First-principles data

| compound | space group | case | method | remark | net magnetization [μ_B/atom] |
|---|---|---|---|---|---|
| orthorhombic CoPt2Ni | Cmmm, orthorhombic | - | DFT (PBE) | - | 0.87 |
| EuBi3 | P4/mmm | - | AM05+U | - | 0.00 |
| Fe5Pt2Ni4Ag | Pmm2 | +1.5% shear strain between [010] and [001] | DFT (PBEsol) | - | 1.38 |
| H4MnO2Br2 | C2/m | - | r2SCAN+rVV10 | not the ground state | 0.56 |
| cubic Ba2CuWO6 | Fm-3m, cubic | strained +1.2% in shear between [110] and [001] | DFT (PBEsol) | - | 0.10 |
| orthorhombic MnFeNi2 | Pmmm, orthorhombic | (001)-plane biaxial strain: -1.2% | DFT (PBEsol) | - | 0.00 |
| GeFe2O4 | Fd-3m | +1.2% biaxial strain in the (110) plane | DFT (PBEsol) | - | 1.14 |
| rhombohedral CaCeRu2O6 | R32, rhombohedral | pressurized to 2 GPa | PBEsol+U | - | 0.20 |
| trigonal CoNiSbI | P3m1, trigonal | - | rev-vdW-DF2 | - | 0.55 |
| trigonal MoVSSe3 | P3m1, trigonal | +2% equibiaxial strain in (0001), other strain components zero | r2SCAN+rVV10 | - | 0.17 |
| cubic TiCo | Pm-3m, cubic | - | r2SCAN meta-GGA | not the ground state; doubtful | 0.43 |
| Ca2CoV2O8 | Cmce | - | r2SCAN meta-GGA | - | 0.00 |